Task: estimate the r2SCAN+rVV10 result for iPrOH adsorbed on hydroxylated hexagonal La2O3(0001), with 10.0 OH per nm² (molecular adsorption, coverage 0.83 nm⁻²) (remark: one of several forms of this termination; the surface is metastable, as it has a lower form).
Answer: adsorbate net charge from Bader analysis -0.07 e and vacuum level shift upon adsorption -0.01 eV

Q: What does HSE06 hybrid DFT give for La10Si8O3 (P6/mmm) (r2SCAN structure)?
A: The a-axis ρ₀λ figure of merit in the constant-mean-free-path approximation is 41.6 ×10⁻¹⁶ Ω m², the product of bulk resistivity and electron mean free path for current along c, with constant mean free path is 33.2 ×10⁻¹⁶ Ω m² and the resistivity times electron mean free path (same λ for all states, from the directional mean of the conductivity) is 38.4 ×10⁻¹⁶ Ω m².

Task: estimate the transition-state theory on r2SCAN+rVV10 result for the reaction O-H* + SiMe3(NMe2) → O-SiMe3* + HNMe2 (SiMe3(NMe2) = (dimethylamino)trimethylsilane) on amorphous SiO$_{2}$ dried to 1.4 free OH per nm², with strained Si atoms exposed (1.45 nm² surface unit cell, gas-phase pressure of 10 Pa) (remark: this method missed its lab check on sticking probabilities; one patch of a glass that a learned potential made; the slab has a lower form; with estimated vibrations).
Answer: log₁₀ of the Arrhenius prefactor for the surface reaction starting from the adsorbed state, in s⁻¹, at 250 °C 14.8 and log k (base 10, k in s⁻¹) for the surface reaction from the adsorbed state at 250 °C 0.8

Q: What does PBE0-D3(BJ)//ωB97X-D3(BJ) give for the gas-phase electron-impact dissociative ionization Zr(SiH$_{3}$)Cl$_{3}$ + e⁻ → SiH$_{3}$⁺ + ZrCl$_{3}$ + 2e⁻ (remark: not checked against measurements)?
A: The thermodynamic energy threshold E$_{thr}$ at 0 K is 10.54 eV.

Q: What does r2SCAN+rVV10 give for monoclinic P21/c ZrO$_{2}$ co-doped with Ga (3.12%) and Ta (3.12%) on the cation sublattice (zero external stress, random alloy modelled by one Zr$_{30}$GaTaO$_{64}$ SQS)?
A: The density ρ is 5.976 g/cm^3 and the effective IR-active phonon frequency is 346 1/cm.

Q: What does r2SCAN+rVV10//rev-vdW-DF2 give for CH$_{3}$CHCH$_{2}$ on the N/Ti-terminated (100) surface of TiN (remark: the same calculation in rev-vdW-DF2 missed its lab check)?
A: The binding energy to the surface (negative if bound) is -0.65 eV and the reaction energy of formation from gaseous CH$_{4}$ and gaseous H$_{2}$ is 2.52 eV.

Task: estimate the r2SCAN meta-GGA result for V_O in an W(110)/m-HfO$_{2}$(010)/W(110) stack (interface #1, 6.3 Å from the electrode's outermost atomic layer, in the monoclinic phase of HfO$_{2}$, CN = 3 (Hf), 9.4×10¹³/cm²) (remark: one site in one model; not checked against measurements).
Answer: E^f at E$_{F}$ of the metal electrode, vs. O$_{2}$ molecules 6.77 eV, ΔE(O at this site → O interstitial inside the metal electrode), negative if downhill 7.06 eV and ΔE for O transfer from this site to the nearest interface (negative = exothermic) 1.70 eV

Q: What does LAK + Boltzmann transport with a constant mean free path give for Ti$_{8}$C$_{5}$ (R$\bar{3}$m) (DFT-r2SCAN optimised crystal structure) (remark: the same calculation in r2SCAN missed its lab check)?
A: The ordinary Hall coefficient for B ∥ a and ω$_{cτ}$ ≪ 1 at 295 K (R$_{H}$ < 0 for electrons) is 3.07 ×10⁻¹⁰ m³/C, the normal Hall coefficient at 295 K in a weak magnetic field parallel to c (negative for n-type conduction) is 3.88 ×10⁻¹⁰ m³/C and the low-field ordinary Hall constant at 295 K, averaged over field directions (positive if hole-like) is 3.34 ×10⁻¹⁰ m³/C.

Task: estimate the r2SCAN+rVV10 result for the surface obtained by adsorbing 9.9 HCl per nm² on bare a-Al$_{2}$O$_{3}$ (1.11 nm² supercell) (remark: a rebuilt layer, which a real surface needn't reach; one patch of a glass that a learned potential made).
Answer: ⟨q$_{Bader}$⟩ before modification, surface Al sites taking up 1 added Cl 2.58 e, Q$_{Bader}$ (mean, after modification) of surface Al bonded to 1 added Cl 2.56 e, average backbond length to O before the modification for surface Al bound to 1 of the added Cl (intact backbonds only) 1.745 angstrom and average backbond length to O after the modification for surface Al bound to 1 of the added Cl (intact backbonds only) 1.768 angstrom

Q: What does B2GP-PLYP-D3(BJ)//ωB97X-D3(BJ) give for the gas-phase dissociative electron attachment e⁻ + SiF4(NHMe2) → SiF3(NHMe2)⁻ (as loosely held pieces) + F (remark: not checked against measurements)?
A: The thermodynamic energy threshold E$_{thr}$ at 0 K is 4.80 eV.

Task: estimate the PBE0-D3(BJ)/SMD//B3LYP-D4 with 12 explicit outer waters result for the aqueous acid–base equilibrium [Ta(C$_{2}$H$_{3}$O$_{2}$)(OH)$_{4}$(H$_{2}$O)] ⇌ H⁺ + [Ta(C$_{2}$H$_{3}$O$_{2}$)(OH)$_{5}$]⁻ (ligand, in any protonation state: acetate) (remark: the same calculation in ωB97M-V/SMD missed its lab check; the method's mean absolute error on like measurements is 2.2 log units).
Answer: acid dissociation exponent at 25 °C 4.6

Task: estimate the r2SCAN+rVV10 result for the etch step CCl4(g) → CCl3 (on 2 Ru) + Cl (on 3 Ru), where the CCl3 is held only through its Cl, with no bond from its C to the surface (CCl4 breaking its C-Cl bond) on bare Ru(0001) surface (1.01 nm² supercell).
Answer: zero-point energy correction to the pre-reaction adsorption energy -0.03 eV